DFT results

An ordered monolayer of C6H6O (R-OH → RO* + H*, R = phenyl, H* on a surface anion) on uncovered β-Ga2O3 (010) surface (4.37 × 10¹⁴ molecules/cm², 3 per cell) was studied in r2SCAN+rVV10 on rev-vdW-DF2 geometries (remark: this kind of calculation missed its lab check; such changes were mostly too negative), where its change in work function after coating, taken as the vacuum-level step with band bending neglected equals -0.87 eV.
Within rev-vdW-DF2, an ordered monolayer of the alcohol C12H26O (R-OH → RO* + H*, R = dodecyl, H* on a surface anion) on uncoated AlN(10-10) substrate (4.32 × 10¹⁴ molecules/cm², 2 per cell) (remark: this kind of calculation missed its lab check; such changes were mostly too negative) is found to have a change in work function after coating, taken as the vacuum-level step with band bending neglected of -0.19 eV.